Q: What does LDA give for GaB2Al3As6 (P31m) (remark: doubtful: it includes the strain energy of another functional's geometry)?
A: The ΔE_f is -0.17 eV atom⁻¹.

Task: estimate the PBEsol result for Hf5Zr2C7 (I4/mmm).
Answer: ΔE_f -1.00 eV atom⁻¹

Task: estimate the PBE result for Cu2LiNaTe2 (P-3m1).
Answer: ΔE_f -0.51 eV atom⁻¹

Q: What does SCAN give for Ge2C3 (R3m) (remark: doubtful: it includes the strain energy of another functional's geometry)?
A: The ΔE_f is 0.83 eV atom⁻¹.

Q: What does PBEsol give for SrC2N2Te2 (C2/c)?
A: The ΔE_f is -0.08 eV atom⁻¹.

Task: estimate the PBE result for NiCo2Ag (Pmm2).
Answer: ΔE_f 0.31 eV atom⁻¹

Q: What does revTPSS give for Zr2AgInO6 (I-42m) (remark: doubtful: it includes the strain energy of another functional's geometry)?
A: The ΔE_f is -2.26 eV atom⁻¹.

Task: estimate the r2SCAN result for Al5CuNi (R3m) (remark: doubtful: it includes the strain energy of another functional's geometry).
Answer: ΔE_f -0.16 eV atom⁻¹

Q: What does rVV10 give for CdPbSe2 (P4/mmm)?
A: The ΔE_f is -0.48 eV atom⁻¹.

Task: estimate the LDA result for Zr2SrBaO6 (P4/mmm) (remark: doubtful: it includes the strain energy of another functional's geometry).
Answer: ΔE_f -3.66 eV atom⁻¹

Q: What does PET-OMat-S (machine-learned potential) give for In2AlN3 (P-3m1)?
A: The ΔE_f is -0.12 eV atom⁻¹.

Q: What does SevenNet-0 (machine-learned potential) give for ScLuY2O6 (P3m1)?
A: The ΔE_f is -3.51 eV atom⁻¹.

Task: estimate the LDA result for MgGeO2 (C2/m) (remark: doubtful: it relaxed to a cell whose proportions differ from the given one's by over 8%).
Answer: ΔE_f -1.98 eV atom⁻¹

Task: estimate the PBE result for Nb2RuIrO8 (Cmmm).
Answer: ΔE_f -1.78 eV atom⁻¹

Task: estimate the PBE result for YInGa2O6 (R3).
Answer: ΔE_f -2.15 eV atom⁻¹

Q: What does PET-OMAD-S (machine-learned potential) give for disodium disulfide (NaS) (F-43m)?
A: The ΔE_f is -0.02 eV atom⁻¹.
Experiment gives NaS (P-62m) a formation enthalpy of -201.3 kJ/mol (298 K).